Simulation summary

Formula, Symmetry, Case, Functional, Remark, Result, measured
VAsBr, No. 65, -, DFT (r2SCAN), "doubtful: differences from other cells or methods may come from unequal k-meshes, smearings or other settings", maximum spin magnetic moment on a single atom 1.953 μ_B, -
Fe3C2, No. 139, biaxially strained by +0.5% in the (001) plane, DFT-PBE, -, cell parameter a 2.828 Å; length of lattice vector c 11.58 Å; D_calc 6.870 g/cm3; average nearest-neighbor distance ⟨dNN⟩ 1.887 Å; minimum first-shell distance around Fe 1.864 Å; longest Fe–X distance (X = first-shell neighbor) 2.005 Å, -
MoN, No. 194, -, DFT-PBE, -, cell parameter a 2.861 Å; length of lattice vector c 11.40 Å; D_calc 9.033 g/cm3; average nearest-neighbor distance ⟨dNN⟩ 2.167 Å, MoN (hexagonal): density 9.18 g/cm³ (theoretical density)
Sn2GeSiO8, No. 47, +4.5% [010]/[100] shear strain, DFT-PBE, -, calculated bandgap energy 1.16 eV, -
BaHgTe2, No. 166, -, DFT-PBEsol, -, E_form -0.74 eV/atom, -
c-BN, -, uniaxial [111] strain of -1.5%, CHGNet 0.3.0 (machine-learned potential), -, E(ε) − E(0) 2.451 meV atom⁻¹; tension-positive uniaxial stress -9.376 GPa, -
TiO2, No. 154, biaxially strained by +1.5% in the (0001) plane, DFT-PBEsol, -, cell parameter a 5.798 Å; length of lattice vector c 6.148 Å; D_calc 2.223 g/cm3; average nearest-neighbor distance ⟨dNN⟩ 1.812 Å; minimum first-shell distance around Ti 1.812 Å; longest Ti–X distance (X = first-shell neighbor) 1.812 Å, "unstrained TiO2 (rutile, P42/mnm): density 4.3 g/cm³ (298 K)"
ZrPtS2Se2, -, nanosheet, DFT (r2SCAN), doubtful, electron affinity χ 4.89 eV, -
Ca3YFeO6, No. 167, -, DFT (r2SCAN), -, magnetization M 0.00 Bohr magnetons per atom, -
CoCuInSb, No. 31, "under biaxial strain of +2.4% in the (001) plane, other dimensions fixed", DFT-PBE, -, average nearest-neighbor distance ⟨dNN⟩ 2.591 Å; minimum first-shell distance around Sb 2.608 Å; longest Sb–X distance (X = first-shell neighbor) 2.781 Å, -
Co2ZrSi2, I4/mmm, -, DFT (r2SCAN), -, mean atomic volume 13.3 Å³ per atom, -
Sr2SnTiO6, No. 123, -, DFT (r2SCAN), doubtful, electron effective mass 0.70 m_e, -